a-InGaZnO4 at a low density of 5.24 g/cm³, Ga atom (neighbours O at 1.82, 1.84, 1.87 and 1.89 Å; nearest metal Ga at 3.14 Å; 4.43 Å from the defect) at an O vacancy (charge +1; the missing O was bonded to 1 In, 1 Ga and 1 Zn; nearest metals Ga at 1.6 Å, Zn at 2.4 Å, In at 3.3 Å, Zn at 3.3 Å and Zn at 3.4 Å); LAK on r²SCAN geometries (remark: a learned potential made the glass; this form is never the stable one in HSE06); net s spin on the atom (in its PAW sphere): 0.004 electrons; net p spin on the atom (in its PAW sphere): 0.004 electrons; net d spin on the atom (in its PAW sphere): 0.001 electrons